Within r2SCAN+U, FePb4Sb3O13 (#160) is found to have an energy above hull of 0.0 meV/atom, a density of 8.33 g/cm³ and a formation energy with spin-orbit coupling of -1.556 eV/atom.